First-principles data

formula & symmetry & case & method & cohesive stress at a rigid separation of 2.2 Å [GPa] \\
\hline
tetragonal molybdenum disilicide & I4/mmm, tetragonal & (001) cleavage through a layer of substitutional Se on Si sites, C11b structure with 2.44 Se atoms per nm² (equivalently 1 per 4 2D primitive cells), neutral cell, separation between planes 1.33 Å apart, both cleavage faces terminated by Si & r²SCAN & 3.92 \\